In2GaNSb2 (P3m1), +3% (11-20) biaxial strain, out-of-plane dimension fixed by PET-OMat-S (machine-learned potential) -> strain energy 14.78 meV atom⁻¹, mean biaxial stress (tension positive) 2.691 GPa